Task: estimate the HSE06 result for Ba3MnU2S9 (space group P-3m1).
Answer: calculated minimum direct band gap 1.75 eV

Q: What does HSE06 give for orthorhombic MgCdTeSe (space group I2_12_12_1)?
A: The calculated minimum direct band gap is 2.18 eV, the calculated SOC-corrected band gap is 1.94 eV and the calculated minimum direct band gap with spin-orbit coupling is 1.94 eV.

Q: What does HSE06 give for LaTmO3 (space group Pnma) (remark: 4f levels left out)?
A: The calculated minimum direct band gap is 6.45 eV.

Task: estimate the HSE06 result for orthorhombic CdZnNi2F8 (space group Cmmm).
Answer: calculated minimum direct band gap 5.42 eV

Q: What does HSE06 give for monoclinic RbAgCaCl4 (space group P2_1/m)?
A: The calculated minimum direct band gap is 4.95 eV and the calculated SOC-corrected band gap is 4.86 eV.

Task: estimate the HSE06 result for trigonal Ba5Ir2O9 (space group P321).
Answer: calculated minimum direct band gap 1.53 eV, calculated SOC-corrected band gap 1.54 eV and calculated minimum direct band gap with spin-orbit coupling 1.54 eV

Task: estimate the r²SCAN+rVV10 result for Fr4TlCl5 (space group I4).
Answer: calculated minimum direct band gap 4.54 eV, calculated SOC-corrected band gap 4.18 eV and calculated minimum direct band gap with spin-orbit coupling 4.20 eV

Q: What does HSE06 give for monoclinic antimony tritelluride (space group C2/m)?
A: The calculated minimum direct band gap is 0.61 eV, the calculated SOC-corrected band gap is 0.39 eV and the calculated minimum direct band gap with spin-orbit coupling is 0.48 eV.
In the lab, Sb2Te3 (phase not stated) shows a band gap of 0.3 eV (thermal gap, slowly crystallized samples; zero gap also reported).

Task: estimate the r²SCAN+rVV10 result for monoclinic Cs2CePmSe4 (space group P2/m) (remark: 4f levels left out).
Answer: calculated minimum direct band gap 0.81 eV

Q: What does HSE06 give for cubic K2LiUBr6 (space group Fm-3m)?
A: The calculated minimum direct band gap is 2.65 eV.

Q: What does HSE06 give for LaYSb2O8 (space group I-4)?
A: The calculated minimum direct band gap is 4.46 eV, the calculated SOC-corrected band gap is 4.44 eV and the calculated minimum direct band gap with spin-orbit coupling is 4.44 eV.

Q: What does HSE06 give for RaCaOsO6 (space group P312)?
A: The calculated minimum direct band gap is 2.39 eV, the calculated SOC-corrected band gap is 2.28 eV and the calculated minimum direct band gap with spin-orbit coupling is 2.28 eV.

Q: What does HSE06 give for RbCeSnSe3 (space group P21/m)?
A: The calculated minimum direct band gap is 1.55 eV.

Task: estimate the r²SCAN+rVV10 result for RbLaTiSe4 (space group P21/m).
Answer: calculated minimum direct band gap 2.05 eV

Task: estimate the HSE06 result for SrMgNi(PO4)2 (space group P-1).
Answer: calculated minimum direct band gap 5.41 eV

Task: estimate the HSE06 result for double perovskite Ca2AlNbO6.
Answer: calculated minimum direct band gap 5.17 eV and calculated SOC-corrected band gap 5.08 eV

Task: estimate the HSE06 result for CuF2 (space group C2/m).
Answer: calculated minimum direct band gap 4.04 eV

Q: What does r²SCAN+rVV10 give for trigonal CsTlHfCl6 (space group P-31c)?
A: The calculated minimum direct band gap is 4.43 eV and the calculated SOC-corrected band gap is 4.23 eV.

Task: estimate the HSE06 result for Ag8GeS6 (space group Pna21).
Answer: calculated minimum direct band gap 1.54 eV and calculated SOC-corrected band gap 1.52 eV
Experiment gives Ag8GeS6 (Pna21) a band gap of 1.39 eV (single crystal, photocurrent quantum yield spectra) and a band gap of 1.4 eV (single crystal).

Task: estimate the HSE06 result for CsHgAsS3 (space group P21/c).
Answer: calculated minimum direct band gap 2.86 eV, calculated SOC-corrected band gap 2.86 eV and calculated minimum direct band gap with spin-orbit coupling 2.86 eV

Q: What does HSE06 give for orthorhombic Sr2SnSe4 (space group Ama2)?
A: The calculated minimum direct band gap is 2.90 eV, the calculated SOC-corrected band gap is 2.77 eV and the calculated minimum direct band gap with spin-orbit coupling is 2.77 eV.

Task: estimate the HSE06 result for triclinic C12H20Cl2ORuS (space group P-1).
Answer: calculated minimum direct band gap 3.65 eV and calculated SOC-corrected band gap 3.61 eV

Task: estimate the HSE06 result for rhombohedral Rb2TlFeCl6 (space group R-3m).
Answer: calculated minimum direct band gap 2.29 eV and calculated SOC-corrected band gap 2.23 eV

Task: estimate the HSE06 result for monoclinic Tb3NTe3 (space group P2_1/c) (remark: 4f levels left out).
Answer: calculated minimum direct band gap 1.73 eV, calculated SOC-corrected band gap 1.55 eV and calculated minimum direct band gap with spin-orbit coupling 1.56 eV

Q: What does HSE06 give for monoclinic CuMg2Ta2O8 (space group C2/c)?
A: The calculated minimum direct band gap is 3.53 eV and the calculated SOC-corrected band gap is 3.52 eV.

Task: estimate the r²SCAN+rVV10 result for BaSrZnS3 (space group Pnma).
Answer: calculated minimum direct band gap 2.52 eV

Task: estimate the HSE06 result for hexagonal Mg2Cr3O8 (space group P6_3mc).
Answer: calculated minimum direct band gap 2.15 eV

Q: What does HSE06 give for orthorhombic Na5FeF8 (space group Cmmm)?
A: The calculated minimum direct band gap is 5.86 eV.

Q: What does HSE06 give for tetragonal manganese(IV) fluoride (space group I4_1md)?
A: The calculated minimum direct band gap is 3.97 eV.

Q: What does r²SCAN+rVV10 give for monoclinic K3LaP2S8 (space group P2_1/c)?
A: The calculated minimum direct band gap is 2.71 eV.

Q: What does HSE06 give for triclinic C11H11N5O7 (space group P-1)?
A: The calculated minimum direct band gap is 2.67 eV and the calculated SOC-corrected band gap is 2.58 eV.

Task: estimate the HSE06 result for orthorhombic Rb2CdTiS4 (space group Pmmn).
Answer: calculated minimum direct band gap 2.88 eV and calculated SOC-corrected band gap 2.81 eV